Computed values

Q: What does ωB97X-D3(BJ) give for the gas-phase TS for protolytic formation of SiH₃OC(CH₃)(O) from SiH₃N(CH₃)₂ and CH₃C(O)OH with release of HN(CH₃)₂ (on the S = 0 spin surface)?
A: The breaking Si–N bond length is 1.82 angstrom, the MBO(Si–N) for the breaking bond is 0.84, the breaking H–O bond length is 1.24 angstrom, the MBO(H–O) for the breaking bond is 0.55, the Si···O separation in the nascent bond is 2.40 angstrom and the Mayer bond order between the bond-forming Si and O atoms is 0.23.

Q: What does r2SCAN + one-dimensional multiphonon theory with HSE06 coupling give for a Wᵢ center in alpha-alumina (R-3c) (M_tot = 1 μ_B at q = -1, M_tot = 0 μ_B at q = -2) (remark: one charge is never the lowest (negative U); such values missed their lab check badly, and real capture can be far faster)?
A: The σn (direct multiphonon, 300 K, q = -1) is 8.4e-18 cm².